With DFT (r2SCAN), we obtain for Si at the Σ7 (321)[-111] STGB of bcc Mo (solute swapped for a Mo atom 2.9 Å from the plane of the boundary, one per 0.93 nm² of boundary area) (remark: this method missed its lab check) an E_seg relative to a substitutional site in bulk Mo (negative if bound) of -0.19 eV.